Simulation summary

Sr12Ag5In (Immm)
functional: DFT (r2SCAN)
N(E_F): 0.64 per eV per atom